Crystal, Symmetry, System, Functional, Remark, Result
Si4GeSn3, P3m1, -, revTPSS, -, electronic density of states near the Fermi level (within about 0.4 eV) 0.053 states/eV per atom
O4PtRb3, I4/mmm, -, PBEsol, -, electronic density of states near the Fermi level (within about 0.4 eV) 0.953 states/eV per atom
AgSc4Zn, P4/mmm, -, WC, -, electronic density of states near the Fermi level (within about 0.2 eV) 1.651 states/eV per atom
GaIn5Sb6, P1, "Sn substitutional on In (site 2 of 3), sublattice concentration 1/15", PBEsol, doubtful, substitution energy 0.53 eV
ordered Ge0.4Si0.6, C2/c, "(110) slab, 9.3 Å thick hydrogen-passivated film", HSE06, -, centre-to-centre vertical distance between the film's highest and lowest atoms other than hydrogen 8.693 Å; minimum interatomic distance excluding H atoms 2.337 Å
CuAsO2, P-1, "sheet, 1 layer", rVV10, -, average nearest-neighbor distance 1.847 Å; height difference Δz between the highest and lowest atoms 1.555 Å; unit cell dimension a 5.306 Å; b 6.083 Å
Co4GaSc5, P4/mmm, -, r²SCAN, -, electronic density of states near the Fermi level (within about 0.2 eV) 0.382 states/eV per atom; largest atomic spin magnetic moment 1.134 Bohr magnetons
Hf2S2SnTe6Ti, P2/m, -, vdW-DF-cx, -, electronic density of states near the Fermi level (within about 0.4 eV) 0.373 states/eV per atom